CsRbWMo2Tc3Sb3Se3 (P2_1/m, no. 11) by r2SCAN+rVV10 (remark: the magnetic order is undecided) -> net magnetization 0.03 μ_B/atom
ordered Ba2Sn0.5Ge0.5 (P2_1/m, no. 11) by r²SCAN -> net magnetization 0.00 μ_B/atom
ordered In0.5Al0.5N (Pna2_1, no. 33) by HSEsol -> net magnetization 0.00 μ_B/atom
Sr4MgTe5 (R-3m) by r2SCAN+rVV10 -> net magnetization 0.00 μ_B/atom
CoOs3As8 (C2/m, no. 12) by r²SCAN (remark: the magnetic order is undecided) -> net magnetization 0.08 μ_B/atom
Ti2Rh6B (Fm-3m, no. 225) by r²SCAN -> net magnetization 0.00 μ_B/atom
Na4YSb3Te8 (P4_332, no. 212) by r²SCAN -> net magnetization 0.00 μ_B/atom
Ca3Nb2S7 (Cmc21) by r2SCAN+rVV10 -> net magnetization 0.00 μ_B/atom
LaIr2 (Fd-3m, no. 227) by r2SCAN+rVV10 -> net magnetization 0.00 μ_B/atom
TiTaCN (P4/mmm) by r²SCAN -> net magnetization 0.00 μ_B/atom
Pb5Bi21MnThTe20Se4S4 (Cm, no. 8) by r2SCAN+rVV10 (remark: the magnetic order is undecided) -> net magnetization 0.09 μ_B/atom
rocksalt YO by r²SCAN -> net magnetization 0.00 μ_B/atom
CdGaAlSiP4 (I-4, no. 82) by r²SCAN -> net magnetization 0.00 μ_B/atom
GdTeBr (Pnma, no. 62) by r2SCAN+rVV10 -> net magnetization 0.00 μ_B/atom
NaCuS (P63/mmc) by r²SCAN -> net magnetization 0.00 μ_B/atom
Nb2MoO6(SO4)2 (P-1, no. 2) by r2SCAN+rVV10 -> net magnetization 0.00 μ_B/atom